r2SCAN predicts that substitutional Mn on the Ga site neighboring substitutional Si on the Ga site (MnGa–SiGa) in wurtzite gallium mononitride (P63mc) (Cs-symmetric defect, net charge 0) has a mean separation of the defect's silicon atom from 4 neighbouring nitrogen atoms of 1.776 Å and a net spin magnetic moment of 5 μB.

RPBE at r2SCAN's lattice predicts that substitutional Si on the Al site neighboring substitutional Y on the Al site (SiAl–YAl) in wurtzite aluminium nitride (P63mc) (C1 geometry, q = +1) has a mean separation of the defect's silicon atom from 4 neighbouring nitrogen atoms of 1.770 Å.